First-principles data

Nb2WCN2 (P3m1) was studied in revTPSS (remark: doubtful: it includes the strain energy of another functional's geometry), where its formation energy equals -0.8 eV/atom.
Within SevenNet-0 (machine-learned potential), CdSnS$_2$ (P4mm) (remark: doubtful: it includes the strain energy of another functional's geometry) is found to have a formation energy of -0.3 eV/atom.